Computed values

crystal  space group  theory  result
Ni₂PdSb  Pmmn  DFT-r2SCAN  shear modulus 35.3 GPa; Young's modulus E 99.3 GPa; Poisson ratio 0.41; ρ 10.4 g/cm³; bulk modulus under hydrostatic loading 175 GPa; universal anisotropy factor A_U 1.5
Gd₃AmZr₄O₁₄  R3̄m  DFT-r2SCAN  formation energy -3.69 eV/atom